First-principles data

Task: estimate the r2SCANh result for RbAcSn2O6 (rubidium actinium tin oxide) (P4/mmm, tetragonal).
Answer: magnetic moment 0.00 μB/atom

Q: What does DFT-PBE give for YOs2IrB2 (yttrium osmium iridium boride) (Cmmm, orthorhombic)?
A: The E_f is -0.45 eV per atom.

Task: estimate the DFT-r2SCAN result for CeFeSi (cerium iron silicide) (I41md, tetragonal).
Answer: computed band gap E_g 0.00 eV

Task: estimate the DFT-r2SCAN result for AuSbTe (C2/c, monoclinic).
Answer: magnetic moment 0.00 μB/atom